First-principles data

At the r2SCAN on r2SCAN+rVV10 geometries level, a surface O atom (bonded to H and Si, and to Ta of the adsorbate; level with the adsorbate-free surface's top heavy atom) beside the adsorbed product of the step O-TaCl4* + BEt3 → O-TaEtCl3* + BEt2Cl (earlier: TaCl5 binds at O-H and loses Cl as HCl) on α-cristobalite SiO₂(101) surface with 4.9 single silanol groups per nm² (adsorption density 0.61 nm⁻²) (remark: the product may have lower forms) shows a Bader charge of O (ground state) of -1.49 e and a Bader charge of O (with the core hole, counting its charge) of -0.89 e.